{"compound": "unsupported (101) nanosheet comprising 6 cationic layers of t-Hf0.5Zr0.5O2 (P42/nmc)", "system": "3.6 × 3.6 × 5.2 Å cell for indexing, Hf and Zr alternating by plane, bare, 2 Sm replacing Hf and 1 V_O per 45 Å² cell, dopants in the middle layers of the film", "method": "r²SCAN on r²SCAN+rVV10 geometries", "remark": "not checked against measurements; the doped film is only metastable; includes a rearrangement of a face", "E_sol(Sm), bixbyite Sm2O3 consumed, monoclinic HfO2 released [eV per Sm]": -0.189, "absolute difference in vacuum-level step between the doped and undoped films [eV]": 0.49}
{"compound": "free-standing TiO2(110) thin film (rutile, P42/mnm, 6 cation layers)", "system": "2×1 in-plane supercell, bare slab, 2 Sm replacing Ti plus 1 O vacancy in a 38 Å² cell, dopants in the topmost cation layer", "method": "r²SCAN+rVV10", "remark": "not checked against measurements; includes a lasting rearrangement of the host", "solution energy (taking up bixbyite Sm2O3 and giving off rutile TiO2) [eV per Sm]": 0.319, "E_vac offset change vs. undoped film (dopant-side face − far face) [eV]": -0.39}
{"compound": "a free-standing (100) film of 6 cation layers cut from polar orthorhombic (Pca21) ZrO2", "system": "polar axis c, 1×2 cell, bare, doped with 2 Sm for Zr and 1 O vacancy per 51 Å² cell, dopants in the outermost cation layer", "method": "r²SCAN+rVV10", "remark": "not checked against measurements; the doped film is only metastable", "E_sol(Sm), bixbyite Sm2O3 consumed, monoclinic ZrO2 released [eV per Sm]": 0.036, "E_vac offset change vs. undoped film (dopant-side face − far face) [eV]": -1.41}